compound & symmetry & case & functional & result \\
\hline
Ba2Zn4In3Sn & P-4m2 & Al substituting for Zn (site 2 of 3), 1 in 16 & HSE12 & density of states within about 0.4 eV of the Fermi level 0.319 states/eV per atom \\
AgInSbS$_4$ & Imma, #74 & - & hybrid DFT (HSE06) & volume 23.2 Å³/atom \\